Computed values

crystal & system & theory & remark & log10 of the one-way (forward) rate per site in s⁻¹ at 250 °C, with no reverse reaction \\
\hline
bare W(110) & reaction HfCl4 → HfCl3* + Cl* at a full inhibitor layer of methanethiol (bound by MeSH → CH3S* + ½ H2; 8.1 per nm²), 1.48 nm² cell, gas at 10 Pa & transition-state theory on r2SCAN+rVV10 & not checked against measurements; other bonds change too; the inhibitors move aside, over an unknown barrier; with estimated vibrations & 4.1 \\